When an O atom (bonded to 2 Ga and 1 Zn; 3.10 Å from the defect) at interstitial H (charge -1; as a hydroxyl; nearest metals Zn at 2.4 Å, Zn at 2.4 Å, Ga at 2.6 Å, In at 2.9 Å and In at 3.5 Å) in low-density amorphous InGaZnO4 (5.24 g/cm³) is calculated with HSE06 on r2SCAN geometries (remark: such values missed their lab check; a learned potential made the glass; it may ionize in a larger cell; metals trap two of the electrons, and in HSE06 such forms are almost never as stable as charge +1), the C_Q(¹⁷O) is 5.92 MHz. When an O atom (bonded to 1 In and 3 Zn; 3.04 Å from the defect) at an O vacancy holding one H (charge -1; as H on metal; the missing O was bonded to 1 In, 2 Ga and 1 Zn; nearest metals Ga at 1.6 Å, In at 1.8 Å, Ga at 2.1 Å, Zn at 2.6 Å and Zn at 3.6 Å) in amorphous indium gallium zinc oxide with an atomic ratio of In:Ga:Zn = 1:2:1 is calculated with r2SCAN (remark: such values missed their lab check; a learned potential made the glass; metals trap two of the electrons, and in HSE06 such forms are almost never as stable as charge +1; the sign means little, as η is near 1), the C_Q(¹⁷O) is 1.86 MHz and the η_Q is 0.97. When an O atom (bonded to 2 In, 1 Ga and 1 Zn; 2.78 Å from the defect) at interstitial H (charge -1; as a hydroxyl; nearest metals In at 2.7 Å, In at 2.7 Å, In at 3.0 Å, In at 3.3 Å and In at 3.5 Å) in amorphous In-Ga-Zn oxide (In:Ga:Zn = 3:1:1) is calculated with r2SCAN (remark: such values missed their lab check; a learned potential made the glass; it may ionize in a larger cell; metals trap two of the electrons, and in HSE06 such forms are almost never as stable as charge +1; the sign means little, as η is near 1), the C_Q(¹⁷O) is -2.30 MHz and the η_Q is 0.90. When an O atom (bonded to 2 In and 1 Ga; 3.44 Å from the defect) at interstitial H (charge -1; as a hydroxyl; nearest metals In at 2.6 Å, In at 2.7 Å, In at 2.9 Å, In at 2.9 Å and Ga at 3.2 Å) in amorphous In-Ga-Zn oxide (In:Ga:Zn = 3:2:1) is calculated with LAK on r2SCAN geometries (remark: such values missed their lab check; a learned potential made the glass; it may ionize in a larger cell; metals trap two of the electrons, and in HSE06 such forms are almost never as stable as charge +1), the C_Q(¹⁷O) is 4.43 MHz. When an O atom (bonded to 1 In, 1 Ga and 1 Zn; 3.20 Å from the defect) at interstitial H (charge +1; as a hydroxyl; nearest metals Zn at 2.4 Å, Zn at 2.5 Å, Zn at 2.6 Å, In at 2.8 Å and In at 3.6 Å) in amorphous In-Ga-Zn oxide (In:Ga:Zn = 4:2:3) is calculated with LAK on r2SCAN geometries (remark: such values missed their lab check; a learned potential made the glass; includes a lasting rearrangement of the glass), the C_Q(¹⁷O) is 3.29 MHz. We ran r2SCAN on an O atom (bonded to 2 Ga and 2 Zn; 2.81 Å from the defect) at an O vacancy holding one H (charge -1; as H on metal; the missing O was bonded to 2 Ga and 2 Zn; nearest metals Ga at 1.8 Å, Zn at 2.6 Å, Zn at 2.8 Å, Zn at 3.3 Å and Zn at 3.4 Å) in amorphous Ga-Zn oxide (Ga:Zn = 1:2) (remark: such values missed their lab check; a learned potential made the glass; metals trap two of the electrons, and in HSE06 such forms are almost never as stable as charge +1; includes a lasting rearrangement of the glass; the sign means little, as η is near 1) and found that its C_Q(¹⁷O) is -2.56 MHz and its η_Q is 0.97. When an O atom (bonded to 2 In and 1 Ga at 1.90 to 2.14 Å) in amorphous In-Ga-Zn oxide (In:Ga:Zn = 2:1:1) (defect-free, quenched sample 3) is calculated with HSE06 on r2SCAN geometries (remark: such values missed their lab check; a learned potential made the glass), the C_Q(¹⁷O) is 4.28 MHz. When an O atom (bonded to 2 In and 2 Zn; 2.84 Å from the defect) at an O vacancy (charge +2; the missing O was bonded to 1 Ga and 2 Zn; nearest metals Zn at 2.4 Å, Ga at 2.5 Å, Zn at 2.7 Å, Zn at 3.0 Å and Zn at 3.4 Å) in amorphous indium gallium zinc oxide with an atomic ratio of In:Ga:Zn = 5:1:3 is calculated with LAK on r2SCAN geometries (remark: such values missed their lab check; a learned potential made the glass; includes a lasting rearrangement of the glass), the C_Q(¹⁷O) is -1.55 MHz. We ran r2SCAN on an O atom (bonded to 2 In and 1 Ga; 2.80 Å from the defect) at interstitial H (charge -1; as H on metal; nearest metals In at 1.8 Å, In at 1.9 Å, Ga at 3.1 Å, In at 3.2 Å and In at 3.4 Å) in amorphous In-Ga oxide (In:Ga = 3:1) (remark: such values missed their lab check; a learned potential made the glass; usually not the lowest form at this charge; includes a lasting rearrangement of the glass; the sign means little, as η is near 1) and found that its C_Q(¹⁷O) is -4.41 MHz and its η_Q is 0.98. When an O atom (bonded to 4 Ga at 1.86 to 2.13 Å) in Ga2O3 with an amorphous structure (defect-free, quenched sample 1) is calculated with HSE06 on r2SCAN geometries (remark: such values missed their lab check; a learned potential made the glass), the C_Q(¹⁷O) is 3.15 MHz. When an O atom (bonded to 3 In and 1 Zn; 3.88 Å from the defect) at an O vacancy holding two H (charge +2; as one H on metal and a hydroxyl; the missing O was bonded to 4 In and 1 Zn; nearest metals Zn at 2.0 Å, In at 2.3 Å, In at 2.6 Å, In at 2.7 Å and In at 2.8 Å) in amorphous In-Zn-O with In:Zn = 5:1 is calculated with r2SCAN (remark: such values missed their lab check; a learned potential made the glass), the C_Q(¹⁷O) is -1.67 MHz and the η_Q is 0.62. When an O atom (bonded to 3 Zn; 2.84 Å from the defect) at an O vacancy holding two H (charge +2; as one H on metal and a hydroxyl; the missing O was bonded to 1 Ga and 3 Zn; nearest metals Ga at 1.8 Å, Zn at 2.1 Å, Zn at 2.3 Å, Zn at 2.8 Å and Zn at 3.3 Å) in amorphous indium gallium zinc oxide with an atomic ratio of In:Ga:Zn = 1:3:6 is calculated with HSE06 on r2SCAN geometries (remark: such values missed their lab check; a learned potential made the glass; the structure isn't a minimum in HSE06), the C_Q(¹⁷O) is 4.09 MHz. When an O atom (bonded to 1 In and 3 Zn at 1.92 to 2.16 Å) in amorphous In-Zn-O with In:Zn = 1:5 (defect-free, quenched sample 2) is calculated with r2SCAN with semicore states (remark: such values missed their lab check; a learned potential made the glass), the C_Q(¹⁷O) is 2.50 MHz. When an O atom (of a hydroxyl; neighbours In at 2.17 Å (which has 6 O), In at 2.35 Å (6 O); H at 0.995 Å; 0.99 Å from the defect) at interstitial H (charge +1; as a hydroxyl; nearest metals In at 2.4 Å, In at 2.4 Å, In at 2.8 Å, In at 2.9 Å and In at 3.3 Å) in In2O3 with an amorphous structure is calculated with HSE06 on r2SCAN geometries (remark: such values missed their lab check; a learned potential made the glass), the C_Q(¹⁷O) is -4.17 MHz and the η_Q is 0.46. We ran LAK on r2SCAN geometries on an O atom (bonded to 3 In and 1 Ga at 2.01 to 2.20 Å) in amorphous indium gallium zinc oxide with an atomic ratio of In:Ga:Zn = 10:1:1 (defect-free, quenched sample 3) (remark: such values missed their lab check; a learned potential made the glass) and found that its C_Q(¹⁷O) is -1.77 MHz. We ran r2SCAN on an O atom (bonded to 1 In, 1 Ga and 1 Zn; to 2 In, 1 Ga and 1 Zn without the defect; 1.56 Å from the defect) at interstitial H (charge +1; as a hydroxyl; nearest metals Zn at 2.4 Å, In at 2.6 Å, In at 2.7 Å, Zn at 2.8 Å and Ga at 2.9 Å) in amorphous indium gallium zinc oxide with an atomic ratio of In:Ga:Zn = 2:2:1 (remark: such values missed their lab check; a learned potential made the glass) and found that its C_Q(¹⁷O) is -4.08 MHz and its η_Q is 0.75. We ran r2SCAN with semicore states on an O atom (bonded to 1 In, 1 Ga and 2 Zn at 1.83 to 2.30 Å) in amorphous indium gallium zinc oxide with an atomic ratio of In:Ga:Zn = 1:3:2 (defect-free, quenched sample 5) (remark: such values missed their lab check; a learned potential made the glass) and found that its C_Q(¹⁷O) is -3.22 MHz. We ran LAK on r2SCAN geometries on an O atom (bonded to 1 In and 2 Ga at 1.86 to 2.19 Å) in amorphous In-Ga-O with In:Ga = 1:1 (defect-free, quenched sample 1) (remark: such values missed their lab check; a learned potential made the glass) and found that its C_Q(¹⁷O) is 4.82 MHz. When an O atom (bonded to 1 Ga and 2 Zn; 2.83 Å from the defect) at an O vacancy holding one H (charge +1; as H on metal; the missing O was bonded to 3 Ga; nearest metals Ga at 1.7 Å, Ga at 1.8 Å, Ga at 2.2 Å, Ga at 3.5 Å and Ga at 3.5 Å) in amorphous Ga-Zn oxide (Ga:Zn = 5:1) is calculated with HSE06 on r2SCAN geometries (remark: such values missed their lab check; a learned potential made the glass), the C_Q(¹⁷O) is 4.94 MHz.